Compound, Space group, Case, Method, Remark, Theoretical bandgap energy [eV], expt.
CdS, P3m1, -, HSE06@PBE, -, 1.92, "CdS (greenockite, P63mc): band gap 2.4 eV"
CoSb3 (cobalt triantimonide), "Im-3, #204", "+1.5% strain along [111], no Poisson relaxation", r²SCAN, -, 0.35, "unstrained CoSb3 (skutterudite, Im-3): band gap 0.23 eV"
AlN, Fm-3m, at 10 GPa, LAK, -, 6.15, "AlN (2H, P63mc) at ambient pressure: band gap 6.2 eV (300 K)"
O2 Sn1 Zn1, "P4mm, #99", pressurized to 2 GPa, HSE06@PBE, -, 1.77, -
O6 Sc1 Y3, "R3, #146", biaxially strained by +1% in the (10-10) plane, r2SCANh, "doubtful: the step to a band edge, which was taken from another method's bands, may not hold here", 6.06, -
O8 Ti1 V3, "Cmmm, #65", -, rev-vdW-DF2+U, -, 0.00, -
C1 Ge1 Si10, "Cm, #8", -, r2SCANh, -, 0.61, -
ordered W0.5Mo0.5Al5, "P312, #149", -, LAK, -, 0.00, -
Co1 Fe2 Ni1, "Cmcm, #63", same cell size and shape as Fe2CoPd, PBE, -, 0.00, -
AgTaO3 (silver tantalate), "C2/c, #15", -, HSE06+D3(BJ)-ATM, -, 3.52, -
ordered Cs0.5K0.5GeBr3, "Pm, #6", under uniaxial strain of -2% in the [100] direction, rev-vdW-DF2, -, 3.02, -
C1 N4 Nb3 Ta2, "Amm2, #38", -, revPBE, -, 0.00, -
ordered AlTe0.5Se0.5, "P63mc, #186", -, GW (G0W0 from PBE), -, 1.71, -
cubic zinc telluride, -, pressurized to 4 GPa, RPBE+D3, -, 1.61, ZnTe (F-43m) at ambient pressure: band gap 2.26 eV (298 K)
ordered MoS0.75Te1.25, "Cm, #8", under uniaxial strain of -1.2% in the [010] direction, rVV10, -, 0.47, -
Cd1 Se1 Sn1 Te1, "Pmn21, #31", -, r²SCAN, -, 0.37, -